spinel V3O4
functional: rev-vdW-DF2
electronic DOS in a window of about ±0.4 eV centered on the Fermi energy: 0.874 states/eV per atom
degree of spin polarisation around EF: 34.11 %
largest single-site spin moment (m_max): 1.589 μ_B

TaZrC [P3m1], on the lattice of TaNbC
functional: GGA-PBE
electronic DOS in a window of about ±0.4 eV centered on the Fermi energy: 0.696 states/eV per atom